Task: estimate the r2SCAN result for P_N at a perfect a-type screw dislocation in the basal plane in gallium mononitride [P63mc] (Burgers vector 1/3⟨11-20⟩, line along ⟨11-20⟩, core structure: shuffle set, in the middle of a six-membered ring, one defect per 12.7 Å of line) (remark: not checked against measurements).
Answer: charge transition level ε(+2/0) at the dislocation core, relative to the bulk VBM 0.70 eV

Task: estimate the B2GP-PLYP-D3(BJ)//ωB97X-D3(BJ) result for the gas-phase dissociative ionization e⁻ + Mg(OiPr)2 → Mg(OiPr) + OiPr⁺ (rearranged) + 2 e⁻ (remark: not checked against measurements).
Answer: E_th (thermochemical, 0 K) 9.70 eV

Task: estimate the HSE06 result for H_i near the HfO2/SiO2/Si0.75Ge0.25(001) interface (Si0.75Ge0.25 strained to Si) (0.3 Å into the amorphous SiO2 from interface 4, the lower (001) face of Si0.75Ge0.25 against SiO2, bonded to 1 O at charge +1, bonded to 1 Si at charge -1) (remark: one site in one model; one charge is only metastable; its rebonding leaves an atom further out short of a bond; not converged with the cell's size; its depth differs with its charge; this method missed its lab check).
Answer: (0/-1) charge transition level above the VBM of Si0.75Ge0.25 -0.67 eV, depth of the (0/-1) level below the Si0.75Ge0.25 conduction band minimum 1.58 eV, (0/-1) charge transition level above the VBM of amorphous HfO2 2.84 eV, energy from the 0/-1 transition level up to the amorphous HfO2 CBM 2.72 eV, (0/-1) charge transition level above the VBM of amorphous SiO2 3.41 eV and energy from the 0/-1 transition level up to the amorphous SiO2 CBM 4.06 eV

Task: estimate the transition-state theory on HSE06-D3(BJ)//r2SCAN+rVV10 with a CCSD(T) cluster correction result for the etch step F(g) → F (on its neighbour Si), with the surface's C-Si parted (the first reaction of F• near the C-Si back bond of (*Si)3CF) on F-saturated 4H-SiC(000-1), where each top C atom holds one F (0.98 nm² cell) (remark: this method missed its lab check on barriers; another bond may react more easily; on the hexagonally stacked one of this polytype's two terraces; semilocal DFT tends to lower or remove radicals' barriers).
Answer: log10 of the rate per vacant site in s⁻¹ for barrier crossing from the gas phase, 1 Torr and 25 °C 0.6, log10 of the rate per vacant site in s⁻¹ for barrier crossing from the gas phase, 1 Torr and 250 °C 2.2 and log10 of the rate per vacant site in s⁻¹ for barrier crossing from the gas phase, 1 Torr and 600 °C 3.1